Calculated properties

Formula; Symmetry; Theory; Remark; Conduction-band effective mass [m_0]
ordered Ga0.25Al0.5In0.25As0.5P0.25Sb0.25; Pm; r2SCAN+rVV10; -; 0.08
CsAgAu2Se2; C2/m; r2SCAN+D3(BJ)-ATM; doubtful; 0.35
Ac1 O6 Sc1 Te1; P312; LMBJ; -; 0.90
Cs1 Ga1 H1 P1; P3m1; rMS-RPBEl; -; 0.14
Cu2 O1 Rb2 Se1; Amm2; r2SCAN+D3(BJ); -; 0.46
Ba1 Bi1 Ca2 P1; P4mm; r2SCAN; -; 0.24
AgTlSnCl6; P312; PBEsol; -; 1.13
B1 Ga1 P2; Cm; r2SCAN+D3(BJ); -; 0.31